Simulation summary

* orthorhombic V$_6$KO$_{15}$F (space group Amm2, no. 38): PBE+U largest single-site spin moment (m$_{max}$) 0.550 μ_B